[DFT-LDA] Hf4SiGe3 (Pm) (remark: doubtful: it includes the strain energy of another functional's geometry): E_f = -0.8 eV/atom
[DFT (PBEsol)] Sr6HfO8 (Fm-3m, #225): G_VRH = 58.78 GPa, VRH-averaged elastic modulus E = 145.8 GPa, elastic stiffness constant C11 = 176.6 GPa, elastic stiffness constant C12 = 51.91 GPa, elastic stiffness constant C44 = 56.51 GPa
[SevenNet-l3i5 (machine-learned potential)] Sr2LaBiO6 (R-3, #148): elastic stiffness constant C44 = 42.83 GPa, Poisson's ratio (Voigt–Reuss–Hill average) = 0.291, polycrystalline longitudinal sound velocity = 5.062 km s⁻¹, polycrystalline shear wave velocity = 2.746 km s⁻¹, θD from elastic constants = 357.2 K
[r2SCAN meta-GGA] BiCuSeO (P4/nmm, #129), (001) in-plane biaxial strain of -0.75%: lowest optical-branch frequency at the BZ center (negative for an imaginary mode) = 44.81 1/cm
[SCAN] ZrTiNi4Si4 (Cmmm, #65): atomic volume = 13 Å³ per atom
[r²SCAN+SOC] SrAgSn (P63/mmc, #194) (remark: doubtful: it relaxed to a cell whose proportions differ from the given one's by over 8%): atomic volume = 29 Å³ per atom
[DFT-LDA] CoMgSb (F-43m, #216): electronic DOS in a window of about ±0.2 eV centered on the Fermi energy = 0.842 states/eV per atom, Fermi velocity averaged over the Fermi surface = 4.685 10⁵ m/s
[r2SCAN meta-GGA] SrInGaSnO6 (R3, #146), using the SrAlInSnO6 cell parameters: ε(0) = 12
[optB86b-vdW] MgRuO4 (P2/c, #13): calculated electronic band gap = 0.0 eV
[DFT (PBEsol)] ZrIr2Ga (I4/mmm, #139), using the TiIr2Ga cell parameters: in-plane ρλ product = 59.80 10⁻¹⁶ Ω m², ρ × λ parallel to the c axis = 5.317 10⁻¹⁶ Ω m²
[r2SCAN meta-GGA] AlB2-type ZrB2 (P6/mmm, #191), shear strain of +1.5% between the [0001] and [1-100] directions (remark: doubtful): intraband plasma frequency ωp (isotropic average) = 4.588 eV
[MS2] MnNb2O6 (C2/m, #12) (remark: doubtful: it includes the strain energy of another functional's geometry): E_f = -2.5 eV/atom